DFT results

Within DFT-r2SCAN, Sr2PH (P21/c) is found to have a formation energy of -1.07 eV per atom.

In2Co21B6 (Fm-3m) was studied in DFT-r2SCAN, where its states at the Fermi level equals 0.85 per eV per atom.

SnIn3Au8 (Cm) was studied in DFT-r2SCAN, where its electrons per atom (filled shells, Sn 5s) equals 1.6, its band centre from the Fermi level (filled shells, Sn 5s) equals -7.29 eV, its electrons per atom (filled shells, Sn 5p) equals 2.6 and its band centre from the Fermi level (filled shells, Sn 5p) equals -3.58 eV.

Within r2SCAN shifted to the HSE06 gap, MnCuTl2S4 (Fddd) is found to have a refractive index at long wavelengths of 3.06, an electronic permittivity of 9.39, a refractive index at 589 nm of 2.79, a birefringence at long wavelengths of 0.472, a birefringence at 589 nm of 0.558 and an onset of direct absorption at 1 per μm of 1.13 eV.